Bi4Fe2O9 (space group P1) by r2SCAN+rVV10, by a search for non-collinear orders -> net moment with spins free to turn 0.00 μB per formula unit